Computed values

borosilicate glass with four B to 15 Si | HSE06 on r2SCAN+rVV10 cells (remark: the glass is a bond-switching model) | calculated gap including Urbach-type tail states 7.48 eV
a-InNbO_x (In:Nb = 5:1) | HISS (remark: a learned potential made the glass; not checked against measurements; larger cells give narrower gaps) | calculated gap measured between the tail states 3.61 eV
amorphous La2Hf2O7 | r2SCAN on r2SCAN+rVV10 cells (remark: a learned potential made the glass) | calculated gap including Urbach-type tail states 4.10 eV
amorphous SiOₓ with x = 1.5 | PBEsol on r2SCAN+rVV10 cells (remark: the glass is a bond-switching model) | calculated gap including Urbach-type tail states 2.83 eV